First-principles data

Q: What does TPSS give for Li3Ag (space group Fm-3m) (remark: doubtful: it includes the strain energy of another functional's geometry)?
A: The energy relative to the P63/mmc phase is -3.95 meV per atom.

Task: estimate the r²SCAN result for Cu₃Al₄ (space group C2/m) (lattice fixed to that of Ni₃Al₄).
Answer: electronic density of states near the Fermi level (within about 0.2 eV) 0.323 states/eV per atom

Task: estimate the GGA-PBE result for Si₇C (space group P4̄3m).
Answer: atomic volume 17.6 Å³/atom

Q: What does GGA-PBEsol give for ordered Sc₀.₅Al₀.₅N (space group P3m1) (lattice fixed to that of GaAlN₂)?
A: The lowest zone-centre optic mode frequency (negative when imaginary) is 78.19 1/cm.

Q: What does MACE-MPA-0 (machine-learned potential) give for Nb₂Se₅ (space group I4/mmm)?
A: The lowest zone-centre optic mode frequency (negative when imaginary) is -48.72 1/cm.

Q: What does GGA-PBE give for BNbO₄ (space group Cmmm)?
A: The hole eff. mass (directional harmonic avg.) is 0.539 m0.

Q: What does WC give for Cu2ZnSnS4 (space group I-4) (-0.8% uniaxial strain along [001])?
A: The computed electronic band gap is 0.00 eV.

Task: estimate the GGA-PBE result for Ta2TiC3 (space group Immm) (-1.5% biaxial strain in the (010) plane).
Answer: d_max from Ti to its first coordination shell 2.229 angstrom and strain component in the direction normal to (010) 0.497 %

Task: estimate the GFN1-xTB (tight binding) result for Ti₄CN₃ (space group Cmmm).
Answer: atomic volume 9.4 Å³/atom

Q: What does r²SCAN give for TiVC₂ (space group R3̄m)?
A: The electronic density of states near the Fermi level (within about 0.2 eV) is 0.409 states/eV per atom and the Fermi velocity averaged over the Fermi surface is 4.261 10⁵ m/s.

Task: estimate the WC result for body-centered cubic niobium (at a pressure of 12 GPa).
Answer: electronic density of states near the Fermi level (within about 0.2 eV) 1.387 states/eV per atom and Fermi velocity averaged over the Fermi surface 6.039 10⁵ m/s

Task: estimate the DFT-LDA result for VSe2 (space group P-3m1) (on the lattice of VS2).
Answer: electronic density of states near the Fermi level (within about 0.2 eV) 0.665 states/eV per atom and Fermi velocity averaged over the Fermi surface 3.790 10⁵ m/s